Simulation summary

Q: What does optB88-vdW give for CoMo2Si2 (space group C2/m)?
A: The density of states within about 0.2 eV of the Fermi level is 0.688 states/eV per atom.

Q: What does MS-B86bl give for VFe3 (space group No. 221) (remark: doubtful)?
A: The density of states within about 0.2 eV of the Fermi level is 1.024 states/eV per atom, the mean Fermi velocity is 2.262 10⁵ m/s, the spin polarisation near the Fermi level is -79.30 % and the largest spin moment on one atom is 2.180 μB.

Task: estimate the hybrid DFT (HSE06) result for Hf5Cd4Al (space group No. 123) ((001) in-plane biaxial strain of +0.5%).
Answer: density of states within about 0.2 eV of the Fermi level 0.713 states/eV per atom, energy relative to the unstrained cell 0.476 meV/atom and mean in-plane stress, positive in tension 0.378 GPa

Q: What does DFT (r2SCAN) give for CsReCl6 (space group No. 166) (at a pressure of 2 GPa) (remark: doubtful: the average over energy may be far from the value at the Fermi level itself, and can even change the other way)?
A: The density of states within about 0.2 eV of the Fermi level is 0.475 states/eV per atom.